β-Sn2P2O7 [P-1]; HSE06 hybrid DFT; calculated least direct gap 4.22 eV; calculated band gap with spin-orbit coupling 4.04 eV; calculated least direct gap with spin-orbit coupling 4.20 eV